intermetallic BaPt2InSn(010) [#11], thickness t = 9.3 Å by hybrid DFT (HSE06) → WF 3.6 eV
GaAl5PAs5 [#146], neutral arsenic vacancy (site 2 of 3), pure-element reservoirs, 24-atom supercell by DFT (r2SCAN) → energy of formation 4.3 eV
BaV3O8 (barium vanadium oxide) [#11] by hybrid DFT (HSE06) (remark: doubtful) → calculated widest gap in the density of states around E_F 2.984 eV
In8Bi4Se3S [#21] by DFT (PBEsol) → density of states within about 0.4 eV of the Fermi energy 0.326 states/eV per atom, highest Gamma-point phonon wavenumber of the calculated cell 169.1 cm⁻¹
LaZnSi (lanthanum zinc silicide) [#194], neutral interstitial carbon, 36-site supercell by DFT (r2SCAN) → density of states within about 0.4 eV of the Fermi energy 0.469 states/eV per atom
Rb2AgTaS4 (rubidium silver tantalum sulfide) [#70], (010)-oriented surface, thickness t = 10.1 Å by DFT (r2SCAN) → γ_surf 0.3 J/m^2
TaMo4S10 (tantalum molybdenum sulfide) [#8], neutral sulfur vacancy (site 5 of 10), 30-site supercell by r2SCAN+D3(BJ) → density of states within about 0.4 eV of the Fermi energy 0.235 states/eV per atom
Ca2Hf3O8 (calcium hafnium oxide) [#12], (110)-oriented surface, thickness t = 10.9 Å by DFT (r2SCAN) → ionization energy 6.2 eV
intermetallic Y6Rh5Ga(001) [#71], thickness t = 21.7 Å by rev-vdW-DF2 → density of states within about 0.2 eV of the Fermi energy 0.626 states/eV per atom
Sc6As5Se [C2/m] by r2SCAN-L → density of states within about 0.4 eV of the Fermi energy 0.218 states/eV per atom
Ba2YO3F [P4/nmm], (100) surface, 8.7 Å film by hybrid DFT (HSE06) → average nearest-neighbour interatomic distance 2.334 Å, geometric slab thickness excluding atomic radii 6.756 Å, minimum distance between any two atoms 2.124 Å
ZrTaCoSi2 (zirconium tantalum cobalt silicide) [#119], (100)-oriented surface, thickness t = 7.5 Å by hybrid DFT (HSE06) → net spin moment 0.2 μB/atom